Simulation summary

Task: estimate the r2SCAN+rVV10 result for tetrakis(dimethylamido)hafnium adsorbed on a full inhibitor layer of dichlorodimethylsilane (bound by SiMe2Cl2 + H* → SiC2H6Cl* + HCl; 3.3 per nm²) on amorphous HfO2 with 6.7×10¹⁴ OH/cm² (1.19 nm² of surface per supercell) (remark: one patch of a glass that a learned potential made).
Answer: shortest distance from the molecule's Hf to an inhibitor's Cl 3.74 Å, height of the precursor's Hf above the undisturbed layer's top heavy atom 0.7 Å and net Bader charge of the adsorbed molecule 0.02 e